Simulation summary

Pt6Ga2Al7 in R-3 / r²SCAN / density: 10.35 g/cm³ / energy above competing phases: 11 meV/atom / cohesive energy: 5.31 eV/atom / states at Fermi level: 0.17 per eV per atom